crystal & symmetry & case & theory & remark & result \\
\hline
CdZn2O3 & Cm & +1% uniaxial strain along [010] & PET-OMat-S (machine-learned potential) & - & V/N 13.9 A^3/atom \\
Mo3Ni & Pm-3m & on the lattice of Fe3Ni & PBEsol & doubtful & electronic DOS in a window of about ±0.2 eV centered on the Fermi energy 0.534 states/eV per atom \\
GdCr6Ga6 & Immm & - & PBE+U & - & V/N 14.9 A^3/atom \\
CuVSSe & Pmm2 & +1% biaxial strain in the (001) plane, other dimensions held & AM05 & - & electronic DOS in a window of about ±0.2 eV centered on the Fermi energy 0.445 states/eV per atom; average electron speed at the Fermi level 2.471 10⁵ m/s; spin polarisation in the vicinity of the Fermi level 99.95 %; highest spin magnetic moment among all atomic sites 1.903 μ_B \\